| Crystal | Symmetry | System | Method | Remark | γ_surf [J m-2] |
|---|---|---|---|---|---|
| (001)-oriented low-temperature orthorhombic NaCN surface | No. 59 | film thickness 9.7 Å | DFT-PBEsol | - | 0.48 |
| Fe3Co3Ni | R3m | (11-20) surface, 6.2 Å film | SevenNet-l3i5 (machine-learned potential) | - | 2.23 |
| (100)-oriented TiNb₇ surface | No. 139 | film thickness 11.5 Å | r²SCAN+SOC | doubtful: it includes the strain energy of another functional's geometry | 2.17 |
| (100)-oriented BaCoTe₂O₈ surface | No. 12 | film thickness 12.7 Å | r²SCAN+rVV10 | doubtful: it includes the strain energy of another functional's geometry | 0.51 |
| (110)-oriented TaSi₂C₃ surface | No. 36 | film thickness 14.8 Å | optB86b-vdW | doubtful: it includes the strain energy of another functional's geometry | 2.58 |
| CrIr | P4/mmm | (101) surface, 6.4 Å film | SevenNet-0 (machine-learned potential) | - | 1.84 |
| (001)-oriented NbCo₃ surface | No. 59 | film thickness 9.0 Å | DFT-r2SCAN | doubtful: it includes the strain energy of another functional's geometry | 2.43 |
| (110)-oriented LaCoPdP₂ surface | No. 129 | film thickness 6.2 Å | HSE12 | doubtful: it includes the strain energy of another functional's geometry | 1.40 |
| ZrAu2Al2 | P4/nmm | (100) surface, 6.1 Å film | DFT-HSE06 | doubtful: it includes the strain energy of another functional's geometry | 1.50 |
| (001)-oriented Fe₂IrRh₆ surface | No. 12 | film thickness 6.4 Å | DFT-PBEsol | - | 2.49 |
| (110)-oriented TiMnRhGe surface | No. 216 | film thickness 12.6 Å | rev-vdW-DF2 | doubtful: it includes the strain energy of another functional's geometry | 2.22 |
| (101)-oriented Nb₂Cu surface | No. 140 | film thickness 5.7 Å | DFT-PBEsol | - | 2.49 |